First-principles data

When rhombohedral ScRh2Ga4 (R-3m) is calculated with r2SCAN+rVV10, the average DOS within approximately ±0.2 eV of the Fermi level is 0.439 states/eV per atom.
We ran LDA on cubic Hf2CoMg (F-43m) and found that its average DOS within approximately ±0.2 eV of the Fermi level is 1.474 states/eV per atom, its average electron speed at the Fermi level is 1.501 10⁵ m/s, its largest single-site spin moment (m_max) is 0.000 μ_B and its near-EF spin polarization is 19.20 %.
When Sr3Cu2O5 (Immm) is calculated with PBEsol+D3(BJ), the average DOS within approximately ±0.2 eV of the Fermi level is 0.237 states/eV per atom.
We ran PBEsol on tetragonal BaAuZn2Si (I4mm) and found that its average DOS within approximately ±0.2 eV of the Fermi level is 0.369 states/eV per atom, its isotropic shear modulus μ (Hill approximation) is 34.26 GPa, its polycrystalline Young's modulus (Hill) is 88.91 GPa, its elastic stiffness constant C11 is 122.3 GPa, its elastic stiffness constant C12 is 34.14 GPa and its elastic stiffness constant C13 is 60.30 GPa.
We ran LDA on tetragonal CdCoO2 (P4/mmm) and found that its average DOS within approximately ±0.2 eV of the Fermi level is 1.204 states/eV per atom, its average electron speed at the Fermi level is 1.006 10⁵ m/s, its near-EF spin polarization is -96.26 % and its largest single-site spin moment (m_max) is 2.505 μ_B.
When tetragonal LuCu2GeP (I4mm) is calculated with MS-B86bl, the average DOS within approximately ±0.2 eV of the Fermi level is 0.438 states/eV per atom.
When Ru3Ge4 (C2/m) (on the lattice of Ni3Ge4) is calculated with PBEsol, the average DOS within approximately ±0.2 eV of the Fermi level is 0.565 states/eV per atom.
We ran r2SCAN on tetragonal GdMn2Si2 (I4/mmm) (+1.6% biaxial strain in the (001) plane) and found that its average DOS within approximately ±0.2 eV of the Fermi level is 0.714 states/eV per atom, its near-EF spin polarization is -18.55 %, its largest single-site spin moment (m_max) is 6.777 μ_B, its E_strained − E_unstrained is 6.428 meV atom⁻¹ and its mean in-plane stress σ∥ (positive = tensile) is 3.671 GPa.
We ran MS-PBEl on trigonal RhCo5Ni4 (P3m1) (-1.5% biaxial strain in the (0001) plane) and found that its average DOS within approximately ±0.2 eV of the Fermi level is 0.767 states/eV per atom, its near-EF spin polarization is -55.04 % and its largest single-site spin moment (m_max) is 1.930 μ_B.
When MoNi5Al4 (P4/mmm) is calculated with HSE06, the average DOS within approximately ±0.2 eV of the Fermi level is 0.372 states/eV per atom.
When FePdNi2N (P4/mmm) is calculated with LDA, the average DOS within approximately ±0.2 eV of the Fermi level is 0.974 states/eV per atom, the near-EF spin polarization is -35.42 % and the largest single-site spin moment (m_max) is 2.459 μ_B.
We ran HSE06 on tetragonal InScSe2 (P4/mmm) and found that its average DOS within approximately ±0.2 eV of the Fermi level is 0.539 states/eV per atom and its average electron speed at the Fermi level is 5.638 10⁵ m/s.
When V4RhPt (F-43m) is calculated with PBEsol, the average DOS within approximately ±0.2 eV of the Fermi level is 0.933 states/eV per atom.
We ran PBEsol on tetragonal WNi8 (I4/mmm) (+1.2% uniaxial strain along [100]) and found that its average DOS within approximately ±0.2 eV of the Fermi level is 1.215 states/eV per atom, its E_strained − E_unstrained is 1.362 meV atom⁻¹ and its uniaxial stress σ (positive in tension) is 3.187 GPa.
We ran mBEEF on B2 rhodium aluminide (Pm-3m) (-0.75% biaxial strain in the (001) plane) and found that its average DOS within approximately ±0.2 eV of the Fermi level is 0.261 states/eV per atom, its average electron speed at the Fermi level is 5.623 10⁵ m/s, its E_strained − E_unstrained is 1.974 meV atom⁻¹ and its mean in-plane stress σ∥ (positive = tensile) is -2.832 GPa.
We ran rVV10 on ReF6 (R-3) (on the lattice of MnF6) and found that its average DOS within approximately ±0.2 eV of the Fermi level is 0.948 states/eV per atom, its near-EF spin polarization is 99.93 % and its largest single-site spin moment (m_max) is 0.543 μ_B.
We ran r2SCAN on CuAl8 (I4/mmm) (+2% biaxial strain in the (001) plane, other dimensions held) and found that its average DOS within approximately ±0.2 eV of the Fermi level is 0.317 states/eV per atom and its mean in-plane stress σ∥ (positive = tensile) is 4.467 GPa.
When hexagonal MgAu2Ga (P6_3/mmc) (+1.5% biaxial strain in the (11-20) plane) is calculated with r2SCAN, the average DOS within approximately ±0.2 eV of the Fermi level is 0.205 states/eV per atom, the E_strained − E_unstrained is 3.400 meV atom⁻¹ and the mean in-plane stress σ∥ (positive = tensile) is 2.054 GPa.
When tetragonal Nb5W4Co (P4/mmm) is calculated with r2SCAN+SOC (remark: not the ground state; doubtful), the average DOS within approximately ±0.2 eV of the Fermi level is 0.700 states/eV per atom.
We ran LAK on hexagonal La3RhPd2Ga3 (P-62m) and found that its average DOS within approximately ±0.2 eV of the Fermi level is 0.518 states/eV per atom.
We ran r2SCAN-L on MnNi6Zn (P-6m2) and found that its average DOS within approximately ±0.2 eV of the Fermi level is 0.808 states/eV per atom, its near-EF spin polarization is -46.92 % and its largest single-site spin moment (m_max) is 3.425 μ_B.
We ran OFR2 on SrNi2Ga2 (Fddd) and found that its average DOS within approximately ±0.2 eV of the Fermi level is 0.569 states/eV per atom.
We ran LDA on hexagonal SrIr3Ga2 (P6/mmm) (remark: doubtful) and found that its average DOS within approximately ±0.2 eV of the Fermi level is 0.535 states/eV per atom.
When CsCl-type plutonium monosulfide is calculated with SOGGA, the average DOS within approximately ±0.2 eV of the Fermi level is 1.907 states/eV per atom, the average electron speed at the Fermi level is 1.157 10⁵ m/s, the near-EF spin polarization is 87.63 % and the largest single-site spin moment (m_max) is 5.512 μ_B.
We ran HISS on Ta3Ti2W3 (Immm) (+1.6% uniaxial strain along [001]) and found that its average DOS within approximately ±0.2 eV of the Fermi level is 0.646 states/eV per atom, its E_strained − E_unstrained is 2.716 meV atom⁻¹ and its uniaxial stress σ (positive in tension) is 2.807 GPa.
When rhombohedral V4Cr (R-3m) (-3% uniaxial strain along [0001], other dimensions held) is calculated with SCAN, the average DOS within approximately ±0.2 eV of the Fermi level is 1.394 states/eV per atom.
We ran LDA on tetragonal Cs2NaNbOF5 (I4mm) (-0.5% uniaxial strain along [110]) and found that its average DOS within approximately ±0.2 eV of the Fermi level is 0.542 states/eV per atom.
We ran r2SCAN on orthorhombic Zn3GeS2Se2 (Cmmm) and found that its average DOS within approximately ±0.2 eV of the Fermi level is 0.097 states/eV per atom.
When rhombohedral La4Zn2Ga (R-3m) is calculated with WC, the average DOS within approximately ±0.2 eV of the Fermi level is 1.167 states/eV per atom.
When orthorhombic MgTiAg4 (Cmmm) (+1.5% uniaxial strain along [100]) is calculated with vdW-DF-cx, the average DOS within approximately ±0.2 eV of the Fermi level is 0.501 states/eV per atom.
We ran PBEsol on tetragonal Mg5Zr3 (I4/mmm) (-3% biaxial strain in the (001) plane) and found that its average DOS within approximately ±0.2 eV of the Fermi level is 0.887 states/eV per atom, its E_strained − E_unstrained is 9.344 meV atom⁻¹ and its mean in-plane stress σ∥ (positive = tensile) is -2.644 GPa.
We ran BEEF-vdW on Sc4AuAg2Cd (R-3m) and found that its average DOS within approximately ±0.2 eV of the Fermi level is 1.005 states/eV per atom.